{"compound": "antiferrodistortive SrTiO₃", "system": "Al–vacancy complex (Al_{Ti}–V_{O}), charge +1, on the O site with 2 Ti at 1.96 Å and 4 Sr at 2.76 Å, atom: Al with 5 O at 1.78 to 1.90 Å, part of the defect", "method": "r²SCAN", "ground-state Bader charge of Al [e]": 2.48}
{"compound": "O vacancy near the amorphous La₂O₃/amorphous SiO₂ interface", "system": "d = 1.8 Å from interface 1 into a-La₂O₃, local coordination 4 × La", "method": "HSE06", "remark": "one site in one model", "M_tot (spin) for charge state +1 [Bohr magnetons]": 1, "shortest La-La distance across the vacancy in charge state +1 [Å]": 4.04, "largest Hirshfeld-projected spin on any one atom, an La atom, charge state +1 [Bohr magnetons]": 0.28}
{"compound": "surface step Ti(CH₃)Cl₃* + SiCl₃* → Ti(CH₃)Cl₂* + SiCl₄* on the Si/Ti-terminated (0001) face of Ti₅Si₃", "method": "harmonic transition-state theory on RPBE//rev-vdW-DF2", "remark": "the program warned about an electronic state; the path may rise further; only an estimate, as no saddle converged", "log10 k_fwd (s⁻¹ per site, unit coverages) at 200 °C": -19.4, "log10 k_fwd (s⁻¹ per site, unit coverages) at 300 °C": -13.4, "log10 k_fwd (s⁻¹ per site, unit coverages) at 400 °C": -9.2, "log10 of the backward rate constant in site⁻¹ s⁻¹ at 300 °C and unit coverages": -9.6}
{"compound": "the reaction Ru(chd)(CO)3* → Ru(CO)3* + chd* on Al-terminated RuAl(100) precovered with 14.9 Al per nm²", "system": "1.61 nm² cell, chd: 1,3-cyclohexadiene", "method": "harmonic transition-state theory on RPBE//rev-vdW-DF2", "remark": "the surface itself rearranges; the layer is metastable; DFT didn't follow the whole path; may be too fast, as any rise to the separated fragments isn't counted; the reactant is unbound in this method, so this means little", "log10 of the rate constant of the forward reaction in s⁻¹ at 200 °C": -1.0, "log10 of the rate constant of the forward reaction in s⁻¹ at 300 °C": 1.2, "log10 of the rate constant of the forward reaction in s⁻¹ at 400 °C": 2.8}